Computed values

When a 2D slab of Bi3SbTe6 (No. 8) (2 layers) is calculated with HSE06@PBE, the calculated band gap is 0.8 eV.